DFT results

formula & space group & case & method & remark & midgap formation energy [eV] \\
\hline
In3AlAs4 & P-43m, #215 & substitutional Sn on the In site, Δμ at the growth limit of lowest defect ΔH_f & r2SCAN+rVV10 with HSE06 band edges & further charges may be stable & -0.11 \\